DFT results

r2SCANh, of the electrons alone, at long wavelengths run on trigonal CaTaNbO6 in P3, No. 143 finished: double refraction = 0.339, refractive index = 1.973
r2SCAN, of the electrons alone, at long wavelengths run on rhombohedral Ti3NbB3O13 in R3, No. 146 finished: double refraction = 0.085, refractive index = 2.178
HSE06, of the electrons alone, at long wavelengths run on SrLaTiTaO4N2 in P21 finished: double refraction = 0.052, refractive index = 2.461
r2SCAN, of the electrons alone, at long wavelengths run on johachidolite (CaAlB3O7) finished: double refraction = 0.010, refractive index = 1.733; vs experiment: refractive index = 1.717 (johachidolite, at 589 nm, single value)
r2SCANh, of the electrons alone, at long wavelengths run on tetragonal Zn2P2S in I-4m2, No. 119 finished: double refraction = 0.077, refractive index = 2.565
r2SCAN, of the electrons alone, at long wavelengths run on LaMgTaO5 in P4/nmm finished: double refraction = 0.034, refractive index = 1.827
r2SCAN, of the electrons alone, at long wavelengths run on ScTaO4 in I-4m2 finished: double refraction = 0.061, refractive index = 2.088
r2SCAN, of the electrons alone, at long wavelengths run on orthorhombic KVO3 in Pma2, No. 28 finished: double refraction = 0.135, refractive index = 1.746; vs experiment: KVO3 (Pbcm): size of the birefringence = 0.142, refractive index = 1.901 (at 589 nm, greatest principal value)